Computed values

We ran mBEEF on HfTiAgCu (P4mm) and found that its formation enthalpy is -0.1 eV/atom. We ran DFT (PBEsol) on TiPtZn (Cmcm) and found that its density of states within about 0.2 eV of the Fermi energy is 0.472 states/eV per atom, its modulus of rigidity (Hill average) is 53.64 GPa, its Young's modulus E in the Hill approximation is 146.0 GPa, its orientationally averaged unscreened plasma frequency is 3.374 eV, its ρ$_{0λ}$ averaged over transport directions is 17.39 10⁻¹⁶ Ω m² and its Poisson's ratio (Hill) is 0.361. We ran SCAN on Ga5Al3Sb4As4 (Amm2) and found that its theoretical minimum direct band gap is 0.398 eV. We ran HSE06 hybrid DFT on NaBiTi$_2$O$_6$ (R3) and found that its volume is 12 Å³ per atom. When ordered Ga$_{0.4}$Al$_{0.6}$N (R3m) is calculated with r2SCAN meta-GGA (remark: without LO-TO splitting), the highest optical phonon frequency at Γ is 851 cm^-1. When LiInAs (P$\bar{3}$m1) (with the lattice vectors of LiInP) is calculated with r2SCAN meta-GGA, the avg. NN distance r$_{NN}$ is 2.579 Å and the ⟨d⟩ from the As site to its 7 NNs is 2.595 Å. We ran PET-OMAD-S (machine-learned potential) on ZnCd$_2$S$_2$Se (P1) (remark: without LO-TO splitting) and found that its highest optical phonon frequency at Γ is 310 cm^-1. We ran HSE06+D3 on ZrSSe (P2$_1$/m) and found that its theoretical minimum direct band gap is 1.582 eV. We ran HSE06 hybrid DFT on Sc3AlN4 (Pm-3m) (+4.5% biaxial strain in the (001) plane) and found that its crystal density is 3.958 g cm⁻³, its avg. NN distance r$_{NN}$ is 2.152 Å, its shortest center-to-vertex distance in the N coordination polyhedron is 2.152 Å, its longest center-to-vertex distance in the N coordination polyhedron is 2.305 Å and its lattice strain Δd/d$_0$ of the (001) planes is -2.437 %. We ran PET-OMAD-S (machine-learned potential) on In$_3$Ga$_3$As$_2$Sb$_4$ (Pmm2) and found that its bulk elastic modulus is 48 GPa. We ran HSE06+D3(BJ) on W$_3$MoS$_7$O (Pm) and found that its bulk elastic modulus is 79 GPa. We ran DFT (PBEsol) on In4AlN5 (R3m) and found that its volume is 14 Å³ per atom. We ran r2SCAN meta-GGA on W$_2$MnSe$_4$Te$_2$ (P3m1) (remark: not the ground state) and found that its total magnetic moment per atom is 0.3 μB per atom. When Cs2SeCl4Br2 (I4/mmm) is calculated with DFT (PBEsol), the average electron effective mass is 0.51 m_e. When MnCoZn$_4$ (P4/mmm) (under uniaxial strain of -3% in the [100] direction) is calculated with r2SCAN meta-GGA, the total magnetic moment per atom is 0.9 μB per atom. When Fe$_5$Co$_3$ (R32) is calculated with PET-OMat-S (machine-learned potential) (remark: without LO-TO splitting), the highest optical phonon frequency at Γ is 340 cm^-1. We ran DFT (PBEsol) on ordered In$_{0.6}$Al$_{0.4}$P$_{0.6}$Sb$_{0.4}$ (R3m) and found that its elastic stiffness coefficient c$_{44}$ is 24.92 GPa, its Poisson's ratio (Hill) is 0.296, its estimated Vickers hardness (empirical correlation) is 4.231 GPa, its polycrystalline P-wave velocity is 4.605 km/s, its transverse wave speed c$_T$ in a polycrystalline solid is 2.479 km/s and its Debye temperature from elastic constants is 275.5 K. When Ta$_5$Fe (P4/mmm) (ε$_{biax}$ = +2.4% in the (100) plane, all other strains zero) is calculated with DFT-LDA, the total magnetic moment per atom is 0.1 μB per atom. We ran optB88-vdW on CaSc$_2$Cu$_3$ (P4/mmm) and found that its density of states within about 0.2 eV of the Fermi energy is 0.801 states/eV per atom. We ran PET-OMAD-S (machine-learned potential) on InSiCN (P3m1) (remark: without LO-TO splitting) and found that its highest optical phonon frequency at Γ is 805 cm^-1. When HgZn$_5$S$_4$Te$_2$ (R3) (strained +1.5% in shear between [11$\bar{2}$0] and [0001]) is calculated with Stillinger-Weber (force field), the ΔE vs. the undeformed cell is 0.469 meV/atom and the shear stress τ is 0.419 GPa. We ran WC on SnGe2Pb5 (R3m) (remark: doubtful: it includes the strain energy of another functional's geometry) and found that its formation enthalpy is 0.3 eV/atom. When HfPdCuGe$_2$ (I$\bar{4}$m2) is calculated with DFT-LDA, the volume is 15 Å³ per atom. We ran vdW-DF3-opt2 on AgBrCl (P2$_1$/m) and found that its density of states within about 0.2 eV of the Fermi energy is 0.713 states/eV per atom.